Relaxed structures from a DFT study of Ni(CH3)Cl adsorbed on Ni(111)

They can include metastable forms and reference structures, such as a clean host or a free molecule. Learned potentials proposed many of the starting structures, and made any amorphous part.

A slab (CClH3Ni65, net moment 40.2 μB), relaxed in rev-vdW-DF2 with the first 32 atoms held:
70
Lattice="9.8909 0 0 -4.9455 8.5658 0 0 0 22.5" pbc="T T F"
Ni 0 0 6
Ni 2.473 0 6
Ni 4.946 0 6
Ni 7.418 0 6
Ni -1.236 2.141 6
Ni 1.236 2.141 6
Ni 3.709 2.141 6
Ni 6.182 2.141 6
Ni -2.473 4.283 6
Ni 0 4.283 6
Ni 2.473 4.283 6
Ni 4.946 4.283 6
Ni -3.709 6.424 6
Ni -1.236 6.424 6
Ni 1.236 6.424 6
Ni 3.709 6.424 6
Ni 0 1.428 8.019
Ni 2.473 1.428 8.019
Ni 4.946 1.428 8.019
Ni 7.418 1.428 8.019
Ni -1.236 3.569 8.019
Ni 1.236 3.569 8.019
Ni 3.709 3.569 8.019
Ni 6.182 3.569 8.019
Ni -2.473 5.71 8.019
Ni 0 5.71 8.019
Ni 2.473 5.71 8.019
Ni 4.946 5.71 8.019
Ni -3.709 7.852 8.019
Ni -1.236 7.852 8.019
Ni 1.236 7.852 8.019
Ni 3.709 7.852 8.019
Ni 1.24 0.707 10.028
Ni 3.711 0.706 10.025
Ni 8.661 0.705 10.026
Ni 2.481 2.85 10.027
Ni 4.962 2.842 10.042
Ni 7.41 2.841 10.04
Ni 0.001 2.85 10.027
Ni -1.232 4.991 10.018
Ni 1.24 4.996 10.024
Ni 3.712 4.992 10.017
Ni 6.186 4.999 10.035
Ni 0.002 7.141 10.027
Ni 2.478 7.141 10.026
Ni 6.186 0.739 10.068
Ni -2.483 7.122 10.058
Ni 4.963 7.123 10.059
Ni 0.001 0.004 12.024
Ni 2.476 0.002 12.022
Ni -1.216 2.128 12.018
Ni 1.24 2.136 12.027
Ni 3.696 2.127 12.019
Ni -2.409 4.27 11.988
Ni 0.021 4.278 12.02
Ni 2.458 4.278 12.02
Ni 4.888 4.272 11.988
Ni -1.208 6.419 12.02
Ni 1.239 6.423 12.025
Ni 3.686 6.42 12.019
Ni -0.001 8.557 12.018
Ni 2.48 8.556 12.019
Ni 6.184 6.416 12.179
Ni 6.186 2.152 12.273
Ni 6.187 3.994 13.889
C 6.177 2.071 14.351
Cl 6.187 6.105 14.412
H 7.061 1.429 14.485
H 5.255 1.496 14.531
H 6.235 2.797 15.239

A slab (CClH3Ni65, net moment 40.3 μB), relaxed in rev-vdW-DF2 with the first 32 atoms held:
70
Lattice="9.8909 0 0 -4.9455 8.5658 0 0 0 22.5" pbc="T T F"
Ni 0 0 6
Ni 2.473 0 6
Ni 4.946 0 6
Ni 7.418 0 6
Ni -1.236 2.141 6
Ni 1.236 2.141 6
Ni 3.709 2.141 6
Ni 6.182 2.141 6
Ni -2.473 4.283 6
Ni 0 4.283 6
Ni 2.473 4.283 6
Ni 4.946 4.283 6
Ni -3.709 6.424 6
Ni -1.236 6.424 6
Ni 1.236 6.424 6
Ni 3.709 6.424 6
Ni 0 1.428 8.019
Ni 2.473 1.428 8.019
Ni 4.946 1.428 8.019
Ni 7.418 1.428 8.019
Ni -1.236 3.569 8.019
Ni 1.236 3.569 8.019
Ni 3.709 3.569 8.019
Ni 6.182 3.569 8.019
Ni -2.473 5.71 8.019
Ni 0 5.71 8.019
Ni 2.473 5.71 8.019
Ni 4.946 5.71 8.019
Ni -3.709 7.852 8.019
Ni -1.236 7.852 8.019
Ni 1.236 7.852 8.019
Ni 3.709 7.852 8.019
Ni 1.244 0.71 10.026
Ni 3.716 0.716 10.025
Ni 6.181 0.711 10.024
Ni 8.657 0.71 10.023
Ni 0.005 2.856 10.026
Ni 2.481 2.855 10.027
Ni 7.425 2.855 10.018
Ni -1.227 5.011 10.046
Ni 1.247 4.995 10.026
Ni 6.182 4.992 10.036
Ni -2.451 7.131 10.047
Ni 2.474 7.133 10.024
Ni 4.953 7.138 10.017
Ni 4.955 2.872 10.056
Ni 3.731 4.989 10.057
Ni -0.018 7.121 10.066
Ni -0.004 0.017 12.02
Ni 2.477 0.023 12.02
Ni 4.952 0.009 12.013
Ni -1.221 2.123 12.02
Ni 1.244 2.141 12.026
Ni 3.709 2.137 12.022
Ni 6.2 2.118 12.019
Ni -2.426 4.227 11.99
Ni 0.027 4.267 12.018
Ni 2.47 4.279 12.024
Ni 1.253 6.42 12.015
Ni 3.701 6.446 12.017
Ni -3.732 6.485 11.99
Ni 2.475 8.564 12.023
Ni 4.951 4.284 12.17
Ni -1.252 6.41 12.271
Ni -2.897 5.46 13.881
H -0.377 6.868 14.011
Cl 5.169 4.402 14.419
C -1.297 6.382 14.432
H -1.795 7.165 15.033
H -0.922 5.552 15.06

A slab (CClH3Ni65, net moment 40.2 μB), relaxed in rev-vdW-DF2 with the first 32 atoms held:
70
Lattice="9.8909 0 0 -4.9455 8.5658 0 0 0 22.5" pbc="T T F"
Ni 0 0 6
Ni 2.473 0 6
Ni 4.946 0 6
Ni 7.418 0 6
Ni -1.236 2.141 6
Ni 1.236 2.141 6
Ni 3.709 2.141 6
Ni 6.182 2.141 6
Ni -2.473 4.283 6
Ni 0 4.283 6
Ni 2.473 4.283 6
Ni 4.946 4.283 6
Ni -3.709 6.424 6
Ni -1.236 6.424 6
Ni 1.236 6.424 6
Ni 3.709 6.424 6
Ni 0 1.428 8.019
Ni 2.473 1.428 8.019
Ni 4.946 1.428 8.019
Ni 7.418 1.428 8.019
Ni -1.236 3.569 8.019
Ni 1.236 3.569 8.019
Ni 3.709 3.569 8.019
Ni 6.182 3.569 8.019
Ni -2.473 5.71 8.019
Ni 0 5.71 8.019
Ni 2.473 5.71 8.019
Ni 4.946 5.71 8.019
Ni -3.709 7.852 8.019
Ni -1.236 7.852 8.019
Ni 1.236 7.852 8.019
Ni 3.709 7.852 8.019
Ni 6.184 0.717 10.027
Ni 8.66 0.717 10.026
Ni 0.006 2.846 10.025
Ni 2.477 2.848 10.028
Ni 4.947 2.847 10.025
Ni -1.244 4.983 10.04
Ni 1.237 4.992 10.027
Ni 3.717 4.992 10.027
Ni 6.198 4.983 10.042
Ni -2.469 7.141 10.035
Ni 0.005 7.133 10.018
Ni 2.477 7.138 10.024
Ni 4.948 7.133 10.017
Ni 1.254 0.698 10.059
Ni 3.699 0.697 10.057
Ni 7.423 2.881 10.068
Ni -1.229 2.132 12.019
Ni 1.238 2.145 12.024
Ni 3.712 2.143 12.022
Ni 6.181 2.133 12.018
Ni 0.02 4.269 12.018
Ni 2.476 4.277 12.027
Ni 4.933 4.269 12.019
Ni -1.173 6.411 11.987
Ni 1.257 6.419 12.02
Ni 3.694 6.42 12.02
Ni 6.124 6.414 11.988
Ni 0.029 8.561 12.02
Ni 2.475 8.564 12.025
Ni 4.923 8.561 12.019
Ni -2.471 8.557 12.179
Ni -2.469 4.294 12.272
Ni -2.466 6.136 13.889
C 7.405 4.213 14.351
Cl -2.459 8.247 14.413
H -1.611 3.558 14.484
H 6.476 3.652 14.532
H -2.413 4.938 15.238

A slab (CClH3Ni65, net moment 40.3 μB), relaxed in rev-vdW-DF2 with the first 32 atoms held:
70
Lattice="9.8909 0 0 -4.9455 8.5658 0 0 0 22.5" pbc="T T F"
Ni 0 0 6
Ni 2.473 0 6
Ni 4.946 0 6
Ni 7.418 0 6
Ni -1.236 2.141 6
Ni 1.236 2.141 6
Ni 3.709 2.141 6
Ni 6.182 2.141 6
Ni -2.473 4.283 6
Ni 0 4.283 6
Ni 2.473 4.283 6
Ni 4.946 4.283 6
Ni -3.709 6.424 6
Ni -1.236 6.424 6
Ni 1.236 6.424 6
Ni 3.709 6.424 6
Ni 0 1.428 8.019
Ni 2.473 1.428 8.019
Ni 4.946 1.428 8.019
Ni 7.418 1.428 8.019
Ni -1.236 3.569 8.019
Ni 1.236 3.569 8.019
Ni 3.709 3.569 8.019
Ni 6.182 3.569 8.019
Ni -2.473 5.71 8.019
Ni 0 5.71 8.019
Ni 2.473 5.71 8.019
Ni 4.946 5.71 8.019
Ni -3.709 7.852 8.019
Ni -1.236 7.852 8.019
Ni 1.236 7.852 8.019
Ni 3.709 7.852 8.019
Ni 3.711 0.708 10.024
Ni 6.189 0.713 10.017
Ni 8.676 0.707 10.047
Ni 0.007 2.857 10.025
Ni 2.472 2.853 10.024
Ni 4.948 2.852 10.023
Ni 7.426 2.851 10.026
Ni -1.228 4.997 10.027
Ni 3.716 4.996 10.018
Ni 6.186 4.997 10.026
Ni -2.463 7.137 10.026
Ni 2.473 7.133 10.036
Ni 4.955 7.152 10.046
Ni 1.218 0.697 10.066
Ni 1.245 5.013 10.056
Ni 0.022 7.131 10.057
Ni 4.938 0.022 12.017
Ni 7.396 0.061 11.99
Ni 3.711 2.14 12.023
Ni -1.232 2.165 12.02
Ni 1.242 2.15 12.014
Ni 6.177 2.159 12.019
Ni -2.466 4.282 12.026
Ni 0 4.279 12.022
Ni 2.491 4.26 12.019
Ni 4.961 4.265 12.02
Ni -3.683 6.409 12.019
Ni -1.239 6.421 12.024
Ni 3.755 6.369 11.991
Ni -2.457 8.562 12.015
Ni 1.242 6.426 12.171
Ni 4.929 8.551 12.273
Ni 3.28 7.601 13.882
H 0.853 0.451 14.018
Cl 1.452 6.552 14.42
C 4.881 8.523 14.434
H 9.322 0.735 15.037
H 5.258 7.692 15.06

A slab (CClH3Ni65, net moment 40.2 μB), relaxed in rev-vdW-DF2 with the first 32 atoms held:
70
Lattice="9.8909 0 0 -4.9455 8.5658 0 0 0 22.5" pbc="T T F"
Ni 0 0 6
Ni 2.473 0 6
Ni 4.946 0 6
Ni 7.418 0 6
Ni -1.236 2.141 6
Ni 1.236 2.141 6
Ni 3.709 2.141 6
Ni 6.182 2.141 6
Ni -2.473 4.283 6
Ni 0 4.283 6
Ni 2.473 4.283 6
Ni 4.946 4.283 6
Ni -3.709 6.424 6
Ni -1.236 6.424 6
Ni 1.236 6.424 6
Ni 3.709 6.424 6
Ni 0 1.428 8.019
Ni 2.473 1.428 8.019
Ni 4.946 1.428 8.019
Ni 7.418 1.428 8.019
Ni -1.236 3.569 8.019
Ni 1.236 3.569 8.019
Ni 3.709 3.569 8.019
Ni 6.182 3.569 8.019
Ni -2.473 5.71 8.019
Ni 0 5.71 8.019
Ni 2.473 5.71 8.019
Ni 4.946 5.71 8.019
Ni -3.709 7.852 8.019
Ni -1.236 7.852 8.019
Ni 1.236 7.852 8.019
Ni 3.709 7.852 8.019
Ni 1.24 0.717 10.03
Ni 3.716 0.711 10.012
Ni 6.186 0.716 10.023
Ni 8.655 0.712 10.012
Ni 4.946 2.859 10.027
Ni 7.425 2.859 10.027
Ni -1.231 4.989 10.028
Ni 1.24 4.989 10.026
Ni 3.711 4.989 10.028
Ni -2.479 7.128 10.045
Ni 0.001 7.134 10.027
Ni 2.481 7.134 10.028
Ni 4.96 7.129 10.046
Ni 0.024 2.837 10.065
Ni 2.456 2.836 10.064
Ni 6.186 5.015 10.06
Ni 2.537 0.007 11.981
Ni 9.832 0.009 11.981
Ni 3.735 2.142 12.02
Ni 6.184 2.142 12.025
Ni 8.633 2.143 12.019
Ni -2.463 4.272 12.025
Ni 0.006 4.282 12.019
Ni 2.47 4.28 12.017
Ni 4.941 4.273 12.024
Ni -1.21 6.415 12.021
Ni 1.24 6.419 12.027
Ni 3.689 6.414 12.022
Ni 0.021 8.564 12.018
Ni 2.458 8.564 12.019
Ni -3.706 6.423 12.18
Ni 1.238 2.114 12.284
Ni 1.239 0.243 13.885
C 1.24 2.168 14.357
Cl -3.711 6.7 14.416
H 0.328 2.76 14.531
H 2.136 2.788 14.513
H 1.266 1.429 15.238
